Computed values

r2SCAN+rVV10 run on WIn2Ba3O9 [P-3m1], neutral In_Ba (site 2 of 2), 45 atoms per supercell finished: total spin magnetic moment of the cell = 1 μ_B, maximum local spin moment = 0.198 μ_B
r2SCAN+rVV10 run on MnVP2O8F2 [P-1], neutral Mn-on-P antisite, 28-atom cell finished: total spin magnetic moment of the cell = 10 μ_B, maximum local spin moment = 3.420 μ_B
HSE06 hybrid DFT run on Ba3SiO [Imma], neutral Si vacancy, 30-atom cell (remark: doubtful) finished: total spin magnetic moment of the cell = 0.250 μ_B, maximum local spin moment = 0.032 μ_B
r2SCAN meta-GGA run on CrTlF6 [R-3], neutral Xe_i, 32 atoms per supercell finished: total spin magnetic moment of the cell = 12 μ_B, maximum local spin moment = 2.840 μ_B
DFT (PBEsol) run on Cd5HgS2Se4 [P3], Au substituting for Cd (next to 1 S and 3 Se), 1 in 15 (remark: doubtful) finished: total spin magnetic moment of the cell = 0.499 μ_B, maximum local spin moment = 0.102 μ_B
LAK run on Li3IrO4 [P-1], neutral Ir-on-Li antisite (site 2 of 2), 32-atom cell (remark: doubtful: the moment doesn't fit the electron count, so bands are partly filled on this k-mesh) finished: total spin magnetic moment of the cell = 1.038 μ_B, maximum local spin moment = 1.169 μ_B
r2SCAN+D4 run on In2S3, Cl substituting for S (site 3 of 3) in a sheet, 1 in 12 (remark: doubtful) finished: total spin magnetic moment of the cell = 0.330 μ_B, maximum local spin moment = 0.069 μ_B
ωB97X run on TiMg6O8 [Fm-3m], Ga_Mg, Ga doping level: 4.17% finished: total spin magnetic moment of the cell = 1 μ_B, maximum local spin moment = 0.429 μ_B
HLE16 run on Sn3Si4Ge7 [R3], neutral V_Ge (site 2 of 3), 28 atoms per supercell (remark: doubtful: the moment doesn't fit the electron count, so bands are partly filled on this k-mesh) finished: total spin magnetic moment of the cell = 0.897 μ_B, maximum local spin moment = 0.330 μ_B
r2SCAN+rVV10 run on Pb2SrO2Cl2 [C2/m], neutral V_Sr, 28 atoms per supercell finished: total spin magnetic moment of the cell = 2 μ_B, maximum local spin moment = 0.274 μ_B
Hartree-Fock run on CuRb2Cs3Sb2 [R-3m], neutral V_Sb, 32 atoms per supercell finished: total spin magnetic moment of the cell = 1 μ_B, maximum local spin moment = 0.083 μ_B
DFT (PBEsol) run on Zn5Hg2S6Te [R3m], F_S (site 2 of 6), 1 out of 18 (remark: doubtful: the moment doesn't fit the electron count, so bands are partly filled on this k-mesh) finished: total spin magnetic moment of the cell = 0.551 μ_B, maximum local spin moment = 0.041 μ_B
optB86b-vdW run on SnSb2Te4 [R-3m], rhenium dopant on a tin site, 1 out of 4 finished: total spin magnetic moment of the cell = 1.004 μ_B, maximum local spin moment = 0.631 μ_B
WC run on hexagonal LaH3O3, neutral H_i, 28 atoms per supercell finished: total spin magnetic moment of the cell = 0.999 μ_B, maximum local spin moment = 0.096 μ_B
r2SCAN meta-GGA run on NiAs-type MgTe [P63/mmc], Ta substituting for Mg, 1 in 36 finished: total spin magnetic moment of the cell = 3 μ_B, maximum local spin moment = 1.963 μ_B
DFT (PBEsol) run on C15 Co2Ti [Fd-3m], Cd_Co, 1 out of 16 (remark: doubtful) finished: total spin magnetic moment of the cell = 0.486 μ_B, maximum local spin moment = 0.051 μ_B
Hartree-Fock run on SiO2 [C2/m], As_Si (site 1 of 3), 1 out of 12 finished: total spin magnetic moment of the cell = 1 μ_B, maximum local spin moment = 0.266 μ_B
DFT-LDA run on In6P4AsSb [P3m1], Ge substituting for As, 1 in 4 (remark: doubtful: the moment doesn't fit the electron count, so bands are partly filled on this k-mesh) finished: total spin magnetic moment of the cell = 0.552 μ_B, maximum local spin moment = 0.089 μ_B
TM run on CsPbInCl6 [P312], Sn substituting for In, 25% Sn finished: total spin magnetic moment of the cell = 1.001 μ_B, maximum local spin moment = 0.329 μ_B
r2SCAN meta-GGA run on kyanite (Al2SiO5), W_Al (site 1 of 4), 1 out of 8 finished: total spin magnetic moment of the cell = 3 μ_B, maximum local spin moment = 1.628 μ_B
DFT (PBEsol) run on ThNa2F6 [P321], O_F (3-fold site), 1 out of 18 finished: total spin magnetic moment of the cell = 1 μ_B, maximum local spin moment = 0.865 μ_B
r2SCAN meta-GGA run on Cd6S5Se [P1], As substituting for S (site 2 of 3), 1 in 15 finished: total spin magnetic moment of the cell = 1 μ_B, maximum local spin moment = 0.368 μ_B
vdW-DF2 run on InRuBa2O6 [Fm-3m], Cl_O, 1 out of 18 (remark: not the ground state) finished: total spin magnetic moment of the cell = 7.998 μ_B, maximum local spin moment = 1.869 μ_B
HSE06 hybrid DFT run on ZnCdS2 [Cm], neutral V_Cd (site 2 of 2), 32 atoms per supercell (remark: doubtful) finished: total spin magnetic moment of the cell = 0.499 μ_B, maximum local spin moment = 0.290 μ_B